DFT results

According to r2SCAN, Nb4VRh5 (P4/mmm) (-0.75% biaxial strain in the (001) plane) (remark: doubtful) has a strain energy per atom of 1.957 meV per atom.
At the r2SCAN+D3(BJ)-ATM level, C4H10N2O4 (Pccn) (+2% biaxial strain in the (010) plane) shows a strain energy per atom of 0.553 meV per atom and an average in-plane stress (tensile positive) of 0.509 GPa.
At the PBEsol level, zinc blende boron nitride (+1% biaxial strain parallel to (111)) shows a strain energy per atom of 3.628 meV per atom and an average in-plane stress (tensile positive) of 10.19 GPa.
At the PET-OMat-S (machine-learned potential) level, cubic Ba₂CrNbO₆ (barium chromium niobium oxide) (Fm3̄m) (+1.6% axial strain along [111] at fixed cross-section) (remark: not the ground state) shows a strain energy per atom of 2.994 meV per atom and a σ (uniaxial, tension positive) of 4.308 GPa.
At the HSE06 level, tetragonal La₃Ni₂S₆ (lanthanum nickel sulfide) (I4/mmm) (-1.2% biaxial strain parallel to (001)) shows a strain energy per atom of 3.910 meV per atom and an average in-plane stress (tensile positive) of -2.413 GPa.
At the MACE-MPA-0 (machine-learned potential) level, monoclinic ThZrTiO₆ (thorium zirconium titanium oxide) (Cm) (+1.6% axial strain along [100] at fixed cross-section) shows a strain energy per atom of 2.425 meV per atom and a σ (uniaxial, tension positive) of 3.360 GPa.
According to MACE-MPA-0+D3(BJ) (machine-learned potential), monoclinic Ga₂Al₄P₃As₃ (Pm) (-0.5% biaxial strain parallel to (001)) has a strain energy per atom of 0.603 meV per atom and an average in-plane stress (tensile positive) of -0.907 GPa.
According to PET-OMat-S (machine-learned potential), Cu2Sb-type manganese aluminum germanide (uniaxial strain ε = -0.5% along [100]) has a strain energy per atom of 0.128 meV per atom and a σ (uniaxial, tension positive) of -0.551 GPa.